Computed values

crystal	symmetry	system	method	remark	result
Zr2Br5Cl3	P1	+1.2% biaxial strain in the (010) plane	PBE+D3(BJ)	-	energy difference ΔE with respect to the unstrained lattice 0.648 meV per atom; mean in-plane stress σ_∥ (positive = tensile) 0.352 GPa
ScIn2GaO6	R3	-1.5% biaxial strain in the (0001) plane	DFT-PBEsol	-	energy difference ΔE with respect to the unstrained lattice 5.778 meV per atom; mean in-plane stress σ_∥ (positive = tensile) -5.335 GPa
Fe₂Ni₃PdPt₂	Pmm2	-4.5% uniaxial strain along [001]	PET-OMat-S (machine-learned potential)	-	energy difference ΔE with respect to the unstrained lattice 11.05 meV per atom; uniaxial stress (tension positive) -6.116 GPa
HfO₈TiZr₂	C222	-3% biaxial strain in the (001) plane, other dimensions held	PET-OMat-S (machine-learned potential)	-	energy difference ΔE with respect to the unstrained lattice 30.08 meV per atom; mean in-plane stress σ_∥ (positive = tensile) -12.33 GPa
CdO₂Zn	P3m1	+1.5% biaxial strain in the (0001) plane	DFT-r2SCAN	doubtful: it includes the strain energy of another functional's geometry	energy difference ΔE with respect to the unstrained lattice 9.553 meV per atom
Sr4AuInN2	Amm2	+3.6% uniaxial strain along [100], other dimensions held	SevenNet-l3i5 (machine-learned potential)	-	energy difference ΔE with respect to the unstrained lattice 6.853 meV per atom; uniaxial stress (tension positive) 2.282 GPa
F₂HfTe	P4/mmm	+2% biaxial strain in the (001) plane	WC	-	energy difference ΔE with respect to the unstrained lattice 12.10 meV per atom; mean in-plane stress σ_∥ (positive = tensile) 4.084 GPa
Cd₂SSe	P3m1	-2.4% biaxial strain in the (0001) plane	DFT-PBE	-	energy difference ΔE with respect to the unstrained lattice 9.226 meV per atom; mean in-plane stress σ_∥ (positive = tensile) -2.072 GPa